Measurements on MnPt3 (Cu3Au type, Pm-3m) find a saturation moment per atom of 1.01 μB (0 K, ordered state). MnPt₃ (space group P6₃/mmc, No. 194) was studied in hybrid DFT (HSE06), where its magnetic moment equals 1.36 μB/atom. Cd4ZnSeTe4 (space group R3m) was studied in SevenNet-0 (machine-learned potential), where its softest optical mode frequency at q = 0 (negative if unstable) equals 20.55 cm-1.